According to DFT-HSE06, a N–Sn defect pair (N_O–Sn_Ga) in InGaZnO4 (P2/m, no. 10) (Ga and Zn ordered in rows, charge +1, spin 1/2, on the O site with 2 Ga and 2 Zn at a mean 2.03 Å, about C1 symmetry, nucleus: Ga with 4 O at 1.86 to 2.23 Å and 1 N at 1.92 Å, 1.92 Å from the atom with the most spin) (remark: the isotropic part lacks core polarization) has an isotropic hyperfine parameter a(⁶⁹Ga) of -101 MHz and a b(⁶⁹Ga) (axial hf term, A∥ = a + 2b) of -1.19 MHz.